Computed values

According to r2SCAN + spin-orbit coupling, CaSnIrO₆ (space group P3̄1c, #163) has an orbital moments (spins along [0.31 0 1], Ir) of -0.027 μB, an orbital moments (spins along [0.31 0 1], O) of 0.011 μB, an orbital moments (spins along [120], Ir) of -0.006 μB and an orbital moments (spins along [120], O) of 0.011 μB.

According to r2SCAN with HSE06's shift, Ge₆Sb₆₀Se₃₄ glass (at.%) (remark: a learned potential made the glass; this method failed a lab check: Tauc gap, between like materials) has a computed Tauc gap of 0.427 eV.

At the HSE06 level, mobile holes (h⁺) in In₄GeS₄ (space group Pa3̄, #205) shows a Seebeck coefficient at 300 K (doping 1e+21 per cm³) of 52 μV/K.

According to r2SCAN + spin-orbit coupling, Ni₂RuRh₅ (space group I4/mmm, #139) has a magnetic anisotropy constant of -0.71 MJ/m³ and a magnetic anisotropy energy of -0.12 meV per magnetic atom.

According to r²SCAN, V2Sb (space group I4/mmm) has a fastest magnon speed of 83 km/s and a slowest magnon speed of 62 km/s.

According to r²SCAN, Pd₃PtSb₂ (space group Cmc2₁, #36) has a field gradient Vzz (Pt) of -7.45 ×10²¹ V/m² and a field gradient's asymmetry (Pt) of 0.91.

At the r2SCAN+rVV10 level, ordered Mg₀.₂Cd₀.₈Se (space group R3m, #160) shows a rms displacement at 298 K (Mg, c) of 0.138 Å, a rms displacement at 298 K (Mg, perpendicular to c) of 0.131 Å, a rms displacement at 298 K (Cd, c) of 0.157 Å, a rms displacement at 298 K (Cd, perpendicular to c) of 0.151 Å, a rms displacement at 298 K (Se, c) of 0.136 Å and a rms displacement at 298 K (Se, perpendicular to c) of 0.132 Å.

At the r2SCAN + spin-orbit coupling level, Zn₃InAlO₆ (space group R3m, #160) shows a undoped Seebeck coefficient with scattering by density of states (900 K) of -1026 μV/K.